Computed values

| Compound | System | Theory | Remark | Result |
|---|---|---|---|---|
| glassy InGaZnO$_{4}$ | In atom (with a share of the trapped electrons; neighbours O at 2.16, 2.17, 2.22, 2.26 and 2.30 Å; nearest metal In at 3.03 Å; 1.9 Å from the defect) at an O vacancy with one H 2.4 Å away (charge -1; as H on metal; the missing O was bonded to 3 In and 1 Ga; the metals nearest to the vacant site are Ga at 1.4 Å, In at 1.9 Å, In at 2.1 Å, In at 2.5 Å and Ga at 3.4 Å) | r2SCAN ΔSCF | not checked against measurements; a learned potential made the glass; it may ionize in a larger cell; metals trap two of the electrons, and in HSE06 such forms are almost never as stable as charge +1; without the cell's charged background, about 0.2 eV higher per unit of positive charge | core-level In 3d binding-energy shift (relative to its element's mean in the defect-free film) -0.35 eV |
| Ta(NtBu)(NEt2)3 adsorbed on bare β-Si3N4(0001) | coverage 0.67 per nm², intact | rev-vdW-DF2//r2SCAN+rVV10 | not checked against measurements; the surface is metastable, as it has a lower form | adsorption energy (negative if bound) -3.76 eV |